Simulation summary

Q: What does PBEsol on r2SCAN+rVV10 geometries give for a ferroelectric Pca2_1 HfO2(111) film sandwiched between Ru(0001) electrodes under short-circuit conditions (6 cation planes thick, hcp Ru strained to fit the film, abrupt single-domain model, polarization counted from cubic fluorite, polarized from bottom to top, with one O vacancy just under cation plane 6 from the bottom (by its place in the cubic fluorite), on a site that is fourfold in the bulk, one per 45 Å², neutral cell) (remark: not checked against measurements; the vacancy moved to another sort of site, and these values are for that one)?
A: The uncorrected E_form per vacancy with μ set by O2 at 0 K is 3.97 eV.